DFT results

Within r2SCAN, alpha-yttrium dicarbide (0 0 1) (9.2 Å thin film) is found to have a surface energy σ of 1.17 J/m^2.